DFT results

[GGA-PBEsol] Ru₂CoNi₂Al₃ (R3m), uniaxial strain ∥ [11̄00]: +1%: volume = 12.2 Å^3/atom
[HSEsol] IrCu₄Al₂ (R3̄m): theoretical E_g = 0.00 eV